Calculated properties

| Formula | Symmetry | Functional | Lowest q = 0 optical phonon frequency ν_opt (minus sign if imaginary) [cm^-1] |
|---|---|---|---|
| Pd5AgTe | P4/mmm | HISS | 88.63 |
| PtNiSi | P42/mmc | MACE-MPA-0 (machine-learned potential) | 103.1 |